DFT results

| crystal | system | functional | remark | result |
|---|---|---|---|---|
| missing O atom with H added, near the boundary of amorphous SiO2 on amorphous InGaZnO4 | 2.2 Å from interface 1 on the amorphous InGaZnO4 side | TASK | one site in one model; one charge is only metastable; the glass itself may hold the carrier; the passivant doesn't stay bonded at the defect; includes a wider rearrangement of the stack; its depth differs with its charge; the same calculation in HSE06 missed its lab check | E_t − E_v (+3/+2), a-InGaZnO4 2.76 eV |
| bare W(110) | hexanethiol adsorbed, 1.13 nm² cell | r²SCAN+rVV10 | - | minimum S(molecule)–W(surface) distance 2.42 Å; net Bader charge of the adsorbed molecule -0.26 e |